First-principles data

r2SCAN run on Rh3RuV2 (P2/m) finished: magnitude of e²qQ/h at the Ru site = 35.1 MHz, highest Ru NQR frequency = 10.0 MHz
r2SCAN+U run on TiRbF4 (Cmcm) finished: magnitude of e²qQ/h at the Ti site = 18.5 MHz, highest Ti NQR frequency = 3.96 MHz
r2SCAN+U run on MnCuTe4O10 (P4_2/nbc) finished: magnitude of e²qQ/h at the Mn site = 27.3 MHz, highest Mn NQR frequency = 8.05 MHz, electric field gradient (EFG) Vzz at tellurium nuclei = -49.2 ×10²¹ V/m², ηQ(Te) = 0.43
r2SCAN run on Zn3RuSr (C2/m) finished: magnitude of e²qQ/h at the Ru site = 42.4 MHz, highest Ru NQR frequency = 11.6 MHz
r2SCAN run on o-LiBH4 finished: magnitude of e²qQ/h at the B site = 0.121 MHz, highest B NQR frequency = 0.060 MHz
r2SCAN run on BiInV2O8 (P-3m1) finished: magnitude of e²qQ/h at the In site = 151 MHz, highest In NQR frequency = 25.1 MHz, electric field gradient (EFG) Vzz at vanadium nuclei = 1.23 ×10²¹ V/m², ηQ(V) = 0.00, magnitude of e²qQ/h at the V site = 1.55 MHz, highest V NQR frequency = 0.332 MHz
r2SCAN run on AgLiCs2F6 (P-3m1) finished: magnitude of e²qQ/h at the Li site = 0.118 MHz, highest Li NQR frequency = 0.059 MHz, electric field gradient (EFG) Vzz at silver nuclei = -0.75 ×10²¹ V/m², ηQ(Ag) = 0.00, electric field gradient (EFG) Vzz at fluorine nuclei = 13.4 ×10²¹ V/m², ηQ(F) = 0.13
r2SCAN run on RhCoSrP2 (I-4m2) finished: magnitude of e²qQ/h at the Co site = 1.74 MHz, highest Co NQR frequency = 0.372 MHz, electric field gradient (EFG) Vzz at rhodium nuclei = 1.67 ×10²¹ V/m², ηQ(Rh) = 0.07, electric field gradient (EFG) Vzz at phosphorus nuclei = -0.14 ×10²¹ V/m², ηQ(P) = 0.62
r2SCAN+U run on VMgAs2O7 (P2_1/c) finished: magnitude of e²qQ/h at the V site = 3.61 MHz, highest V NQR frequency = 0.707 MHz
r2SCAN run on Co6Hf3Si2 (Im-3m) finished: magnitude of e²qQ/h at the Co site = 23.1 MHz, highest Co NQR frequency = 4.41 MHz, electric field gradient (EFG) Vzz at silicon nuclei = 2.98 ×10²¹ V/m², ηQ(Si) = 0.00
r2SCAN run on La2ScZnO (P4/mmm) finished: magnitude of e²qQ/h at the Sc site = 52.0 MHz, highest Sc NQR frequency = 11.1 MHz, electric field gradient (EFG) Vzz at zinc nuclei = 1.99 ×10²¹ V/m², ηQ(Zn) = 0.00, magnitude of e²qQ/h at the Zn site = 5.87 MHz, highest Zn NQR frequency = 1.76 MHz
r2SCAN run on RuCoNb (P6_3/mmc) finished: magnitude of e²qQ/h at the Co site = 64.7 MHz, highest Co NQR frequency = 13.9 MHz
r2SCAN+rVV10 run on AgCuK4As2 (C2/m) finished: magnitude of e²qQ/h at the As site = 45.1 MHz, highest As NQR frequency = 22.9 MHz
r2SCAN run on Al2CuNi3 (Cmmm) finished: magnitude of e²qQ/h at the Al site = 1.50 MHz, highest Al NQR frequency = 0.401 MHz
r2SCAN run on La2MgIr3Si4 (P-4m2) finished: magnitude of e²qQ/h at the Mg site = 2.30 MHz, highest Mg NQR frequency = 0.691 MHz
r2SCAN run on ZnNi6La12 (Im-3) finished: magnitude of e²qQ/h at the Ni site = 26.4 MHz, highest Ni NQR frequency = 13.7 MHz, electric field gradient (EFG) Vzz at zinc nuclei = 0.00 ×10²¹ V/m²
r2SCAN run on Au9Cu2Ba (I4_1/amd) finished: magnitude of e²qQ/h at the Cu site = 14.2 MHz, highest Cu NQR frequency = 7.17 MHz
r2SCAN+rVV10 run on C6H10N2Na2O10S2Zn (P21/c) finished: magnitude of e²qQ/h at the Zn site = 16.2 MHz, highest Zn NQR frequency = 4.34 MHz, electric field gradient (EFG) Vzz at nitrogen nuclei = -7.00 ×10²¹ V/m², ηQ(N) = 0.48, magnitude of e²qQ/h at the N site = 3.46 MHz, highest N NQR frequency = 3.01 MHz
r2SCAN+U run on NiPbSr3O6 (R-3c) finished: magnitude of e²qQ/h at the O site = 4.28 MHz, highest O NQR frequency = 1.23 MHz
r2SCAN run on ScCu4Si2 (P42/mnm) finished: magnitude of e²qQ/h at the Cu site = 4.40 MHz, highest Cu NQR frequency = 2.26 MHz, electric field gradient (EFG) Vzz at silicon nuclei = 1.52 ×10²¹ V/m², ηQ(Si) = 0.81
r2SCAN run on Re2Cs3SF10 (I4/mmm) finished: magnitude of e²qQ/h at the S site = 6.73 MHz, highest S NQR frequency = 3.37 MHz
r2SCAN run on Co4Mn3Sb (I4/mmm) finished: magnitude of e²qQ/h at the Sb site = 16.4 MHz, highest Sb NQR frequency = 4.93 MHz
r2SCAN run on Zn4Mg5Ca2 (Immm) finished: magnitude of e²qQ/h at the Zn site = 7.64 MHz, highest Zn NQR frequency = 2.08 MHz
r2SCAN run on In2Ir4EuGe4 (I-42m) finished: magnitude of e²qQ/h at the In site = 421 MHz, highest In NQR frequency = 67.8 MHz, electric field gradient (EFG) Vzz at germanium nuclei = -18.5 ×10²¹ V/m², ηQ(Ge) = 0.16, magnitude of e²qQ/h at the Ge site = 87.6 MHz, highest Ge NQR frequency = 14.6 MHz
r2SCAN run on AlIrZr4 (I422) finished: magnitude of e²qQ/h at the Al site = 3.28 MHz, highest Al NQR frequency = 0.984 MHz
r2SCAN run on SnNiCu2S4 (C2) finished: magnitude of e²qQ/h at the Ni site = 25.1 MHz, highest Ni NQR frequency = 12.9 MHz, electric field gradient (EFG) Vzz at tin nuclei = 2.03 ×10²¹ V/m², ηQ(Sn) = 0.46
r2SCAN run on Al2RuLa8 (C2/m) finished: magnitude of e²qQ/h at the Al site = 4.24 MHz, highest Al NQR frequency = 1.17 MHz
r2SCAN run on BaMgPd (P4/nmm) finished: magnitude of e²qQ/h at the Mg site = 2.25 MHz, highest Mg NQR frequency = 0.674 MHz, electric field gradient (EFG) Vzz at palladium nuclei = -4.75 ×10²¹ V/m², ηQ(Pd) = 0.00, magnitude of e²qQ/h at the Pd site = 75.9 MHz, highest Pd NQR frequency = 22.8 MHz
r2SCAN run on Al3InLa (Imma) finished: magnitude of e²qQ/h at the In site = 198 MHz, highest In NQR frequency = 31.2 MHz
r2SCAN+rVV10 run on Ba2MnAlTe5 (Cmc21) finished: magnitude of e²qQ/h at the Al site = 3.83 MHz, highest Al NQR frequency = 1.06 MHz
r2SCAN+rVV10 run on C10H12N2O10S2Zn (P21/c) finished: magnitude of e²qQ/h at the Zn site = 9.87 MHz, highest Zn NQR frequency = 2.91 MHz, electric field gradient (EFG) Vzz at sulfur nuclei = 0.80 ×10²¹ V/m², ηQ(S) = 0.52, magnitude of e²qQ/h at the S site = 1.34 MHz, highest S NQR frequency = 0.701 MHz
r2SCAN+rVV10 run on CuY2TlSe4 (Cmcm) finished: magnitude of e²qQ/h at the Cu site = 12.4 MHz, highest Cu NQR frequency = 7.04 MHz